Computed values

Crystal	Space group	System	Method	Average volume per atom [A^3/atom]
Li2H6PtO6	P-3, #147	(0001) plane strained biaxially by -2.25%	MACE-MPA-0+D3(BJ) (machine-learned potential)	7.2
GaInAu2O4	P-6m2, #187	-	r2SCAN+D3(BJ)	13.2
SnAuBa	P63/mmc, #194	(11-20) plane strained biaxially by +0.75%	PET-MAD-S 1.6 (machine-learned potential)	32.0
TlLaSTe	R3m, #160	-	PBEsol	31.9